compound  space group  case  method  result
Mo5VGe2  P-4m2  neutral vanadium-on-molybdenum antisite defect (next to 4 Ge, 8 Mo and 2 V), 32-atom cell  HSE06  average DOS within approximately ±0.4 eV of the Fermi level 0.427 states/eV per atom
Au17FeTi9  I4mm  -  WC  average DOS within approximately ±0.4 eV of the Fermi level 0.571 states/eV per atom
tungsten  Pm-3n  substitutional cobalt (Co_W) (14-fold site), 1 in 32  PBEsol  average DOS within approximately ±0.4 eV of the Fermi level 0.513 states/eV per atom; spin polarization near the Fermi level -3.81 %; net spin magnetic moment per cell 1.504 μB; largest local magnetic moment (spin contribution) 1.082 μB
NiCaBa3  R-3m  substitutional copper on the nickel site (Cu_Ni), 1 in 7  r2SCAN  average DOS within approximately ±0.4 eV of the Fermi level 0.886 states/eV per atom